DFT results

[DFT-HSE06] hexagonal Sc4InAl (space group P-6m2, no. 187) (remark: without LO-TO splitting): highest zone-center phonon = 282 cm⁻¹